## H2* on Si-terminated PtSi(011) (b < a < c) at a preadsorbed Si coverage of 15.8 nm⁻², 1.58 nm² cell
rev-vdW-DF2 results
remark: the search may have missed a lower arrangement of the layer
H-H bond length within the adsorbate: 0.75 Å